DFT results

| Crystal | Symmetry | Case | Method | Remark | Electron effective mass [m_e] |
|---|---|---|---|---|---|
| RbIBr2 (rubidium dibromoiodide) | R-3m, rhombohedral | +1.2% [0001] uniaxial strain | LDA | - | 0.70 |
| scheelite-type PWO | - | -0.5% [001] uniaxial strain | PBEsol | - | 0.96 |
| GaAl3P2Sb2 | Amm2, orthorhombic | -2% [001] uniaxial strain | r2SCAN | - | 0.19 |
| CsRb2CdF5 | Immm | -1.5% biaxial strain in the (100) plane | r2SCAN | - | 0.50 |
| NaCaCoH6 | F-43m | on the lattice of NaSrCoH6 | vdW-DF-C09 | - | 0.69 |
| C7Br9N | Fdd2, orthorhombic | - | HSE06+D3(BJ) | doubtful | 3.17 |
| Cl (chlorine) | Cmce, orthorhombic | uniaxially strained by +2.25% along [100], zero transverse strain | HSE06+D3 | - | 4.39 |
| C2H6Hg2O6Se2 | C2/c | at 6 GPa | HSE06+D3 | - | 0.47 |
| Mg2AgAlS4 | Aem2, orthorhombic | - | LDA | - | 0.22 |
| CdGe2Br6 | C2/m | - | HSE06 | - | 0.48 |
| C12H4F4Cl2Se2 | P-1, triclinic | - | HSE06+D3 | doubtful | 3.58 |
| SiGeC2 | P3m1 | at 4 GPa | PBEsol | - | 0.39 |